DFT results

Calculations on In5AlN4As2 (#8) with PBEsol yield a calculated energy of the lowest unoccupied state relative to the highest occupied state of 0.038 eV. With PBEsol, we obtain for Co-site Ga in Co2Pd (#164) (under -1% of biaxial strain in the (0001) plane ({111} on the underlying cubic axes), 12.5% Ga) a lattice constant a of 2.562 Å, a c lattice constant of 6.297 Å, a ⟨d⟩ from the doped site to its 12 NNs of 2.558 Å and a relative change in mean atomic volume of 0.824 %. Calculations on a sheet of ScBiSb2Se3Te3 (#6) (2 layers) with vdW-DF-C09 yield a calculated band gap of 0.3 eV. Calculations on a neutral Zr-on-Ti antisite in ZrTiN2 (R-3m) (32-atom cell, from the pure elements) with revTPSS (remark: doubtful: it includes the strain energy of another functional's geometry) yield a formation energy E_f of -0.1 eV. With PBE+D3(BJ), we obtain for a (10-10)-oriented surface of TlSe (#194) (4.5 Å film) (remark: doubtful: it includes the strain energy of another functional's geometry) a surface energy per unit area of 0.3 J/m2. With PBEsol, we obtain for FeSeS (#31) a polycrystalline transverse sound velocity of 4.279 km s⁻¹ and a Debye temperature derived from elastic moduli of 577.2 K. With PBEsol, we obtain for PtPd3Ni2Si3 (#38) (remark: without LO-TO splitting) a highest optical phonon frequency at Γ of 406 cm^-1. With PBE+D3(BJ), we obtain for a neutral vacancy on the S sublattice (site 1 of 4) in NbWMo2S8 (#25) (24-atom cell, from the pure elements) a formation energy E_f of 3.5 eV.